DFT results

r2SCAN meta-GGA predicts that a Ga atom (neighbours O at 1.82, 1.82 and 1.83 Å; nearest metal Zn at 2.75 Å; 2.15 Å from the defect) with the most spin in its sphere at an O vacancy (charge +1; the missing O was bonded to 1 In, 1 Ga and 1 Zn; nearest metals Zn at 1.7 Å, Ga at 2.1 Å, In at 2.5 Å, Ga at 3.2 Å and Ga at 3.5 Å) in amorphous InGaZnO₄ generated with a cooling rate of 270 K/ps (remark: a learned potential made the glass; this form is never the stable one in HSE06) has a local s spin magnetization inside the PAW sphere of 0.055 electrons, a p component of the local spin magnetization in the PAW sphere of 0.086 electrons and a d-projected spin population within the atomic PAW sphere of 0.014 electrons.